DFT results

In4NAs3 (space group Cm, #8) was studied in DFT-HSE06, where its formation energy equals -0.12 eV/atom. intermetallic Zr2Sn (space group P63/mmc, #194) was studied in DFT-r2SCAN, where its density equals 7.548 g/cm³, its mean distance to the nearest neighbour equals 2.944 Å, its lattice constant a equals 5.061 Å, its lattice constant c equals 5.974 Å and its mean distance from the Zr site to its first shell of neighbours equals 3.191 Å.